Computed values

| Compound | Space group | System | Method | Calculated energy gap [eV] |
|---|---|---|---|---|
| In$_2$AlN$_2$As | P3m1 | +2% biaxial (0001) strain at constant perpendicular cell length | DFT-r2SCAN | 0.0 |
| cubic perovskite AgTaO$_3$ | - | - | mTASK | 3.0 |
| Nb2GaC MAX phase | P63/mmc | +0.5% uniaxial strain along [0001] | HISS+SOC | 0.0 |
| BeHg2Te2Se | Cm | - | HSE12 | 0.8 |